Within scalar-relativistic r²SCAN, the Xe + Ta system (two neutral atoms in free space) (unrestricted formalism, lowest electronic state obtained) is found to have an expectation value of S² (2.6 Å apart) of 8.76, an expectation value of S² (2.8 Å apart) of 8.76, an expectation value of S² (3 Å apart) of 3.79, an expectation value of S² (3.25 Å apart) of 3.80 and an expectation value of S² (3.5 Å apart) of 3.79.
B migration toward the Ni/Si-terminated (111) face of NiSi from just beneath it (axes b < a < c, 1.3 B atoms/nm², from its most stable site 2.15 to 4.3 Å deep to that up to 2.15 Å deep) was studied in RPBE + harmonic transition-state theory on rescaled rev-vdW-DF2 geometries and vibrations (remark: not checked against measurements; rough, as the saddle is mainly a motion of other atoms; the saddle leads to a state with a displaced host atom), where its log10 of the rate constant in s⁻¹ (200 °C) equals 9.0, its log10 of the rate constant in s⁻¹ (300 °C) equals 9.7 and its log10 of the rate constant in s⁻¹ (400 °C) equals 10.2.
Within ωB97M-V/SMD//B3LYP-D4 with 12 explicit outer waters, the uncharged aqueous species [WOF2(OH)(H2O)2] (octahedral, spin multiplicity 2) is found to have a total intrinsic atomic orbital charge on the outer waters of 0.25 e.
A surface N atom (bonded to H and Si, and to Si of the adsorbate; donating an H bond to N; level with the adsorbate-free surface's top heavy atom) beside the adsorbed product of the step N-H* + SiH2I2 → N-SiH2I* + HI on β-Si3N4(0001) with 6.0 NH2 and 6.0 NH per nm² (coverage 0.67 per nm²) was studied in HSE06 ΔSCF on r²SCAN+rVV10 geometries (remark: its lab check passed, but had no case like this; the product may have lower forms), where its core-level N 1s binding energy (from the vacuum level of the adsorbate-free surface, calibrated to one measured line) equals 401.57 eV and its core-level N 1s binding-energy shift (relative to the substrate's own line) equals 1.14 eV.
Within r²SCAN (VASP), interstitial Cu at the I3 (T2) stacking fault on (0001) in Ge (P6_3/mmc, #194) (charge state +1, relative to its most stable bulk site) (remark: not checked against measurements; the reference site may not be converged) is found to have a site energy (4.9 Å from the fault's middle, beside 6 Ge) of 0.065 eV, a site energy (13.2 Å from the fault's middle, beside 6 Ge, the lower of its 2 distinct values) of 0.072 eV and a site energy (13.2 Å from the fault's middle, beside 6 Ge, the higher of its 2 distinct values) of 0.264 eV.
Within r²SCAN+rVV10, non-polar orthorhombic (Pbcn) HfO2 with uncompensated vacancies on 3.12% of the O sites (epitaxially constrained to the polar phase's 0% biaxially strained (001) plane, in its own most stable orientation, Hf32O62 cell) is found to have an effective coordination number of Hf of 5.7, a mean bond length of Hf of 2.090 Å, an effective coordination number of O of 2.9 and a mean bond length of O of 2.090 Å.
An O atom (bonded to 4 In at 2.06 to 2.28 Å) in a-In-Zn-O (cation ratio In:Zn = 1:1) (sample 2, generated by quenching, no defect introduced) was studied in r²SCAN (remark: such values missed their lab check; a learned potential made the glass), where its quadrupole coupling C_Q of ¹⁷O equals 1.57 MHz and its field-gradient asymmetry η equals 0.87.
a single adsorbed Ru atom on Ru(0001) surface-alloyed with Co to 25% of the top layer was studied in r²SCAN+rVV10 (remark: not checked against measurements; the added element's arrangement is assumed), where its hopping diffusion barrier in the easiest direction equals 0.561 eV.
an O vacancy near the interface of amorphous ZrO2 on amorphous Al2O3 (1.7 Å into the amorphous ZrO2 from interface 2, at a site bonded to 1 Al + 2 Zr) was studied in r²SCAN (remark: one site in one model; one charge is only metastable; the glass itself may hold the carrier; includes a wider rearrangement of the stack; the carrier is trapped on other atoms nearby; not converged with the cell's size; the same calculation in HSE06 missed its lab check), where its transition level above valence band of amorphous ZrO2 (+1/0) equals 4.15 eV.
the gas-phase reaction ZrMe2 → ZrMe + Me was studied in PBE0-D3(BJ) (remark: not checked against measurements; a ground state's spin is unsure), where its bond dissociation enthalpy at 298 K equals 297.3 kJ/mol and its reaction entropy at 298 K and 1 bar equals 137 J/(mol K).
an unsupported (101) nanosheet comprising 5 cationic layers of m-ZrO2 (P21/c) (before adsorption) was studied in r²SCAN+rVV10 (remark: this method missed its lab check), where its change from the bulk in the spacing between cation layers 1 and 2 (counted from the surface, mean of both faces) equals -27.4 % and its change from the bulk in the spacing between cation layers 2 and 3 (counted from the surface, mean of both faces) equals 16.4 %.
Within PBEsol ΔSCF on r²SCAN+rVV10 geometries, a C atom (in C4H10O3P; bonded to 3 H and C) of reacted BuPO3H2 (split into C4H10O3P (on Hf) and H (on O)) on hydroxylated m-HfO2(-111) with terminal and bridging OH coverages of 2.3 and 2.3 nm⁻² (surface concentration Γ = 0.76 nm⁻²) (remark: its lab check passed, but had no case like this; other products may be lower) is found to have a core-level C 1s binding energy (from the vacuum level of the adsorbate-free surface, calibrated to one measured line) of 290.34 eV.